## Zr2PdNi3Al2 (space group P3m1)
DFT-PBEsol results
calculated electronic band gap: 0.00 eV

## HfZr4TiN6 (space group P4mm)
DFT-HSE06 results
calculated electronic band gap: 0.00 eV

## NaCl-type MgSe
HSE06+D3 results
calculated electronic band gap: 2.68 eV
measured: MgSe (zinc blende, F-43m): band gap = 4.05 eV (300 K)

## CuGa2AsSeS (space group C222_1)
evGW0@r²SCAN results
calculated electronic band gap: 0.69 eV